Simulation summary

Within PBEsol ΔSCF on HSE06 geometries, a Hf atom (bonded to 6 O at 2.04 to 2.17 Å; 2.2 Å from the defect's centre; 6.2 Å into the monoclinic HfO2 from the other interface) at an O vacancy (charge +1; spin moment 1 μB; 5.9 Å into the monoclinic HfO2 from the interface) in a stack of HfO2 (monoclinic, (001) orientation) on SiO2 (amorphous) (remark: atoms' shifts narrowly missed their lab check; one small model of the interface; includes a move of the unpaired electrons, which photoemission may not show; the frozen core made Hf's shifts 21% too large in test molecules) is found to have a final-state contribution to the Hf 4f core-level shift relative to the same atom without the defect of -0.26 eV.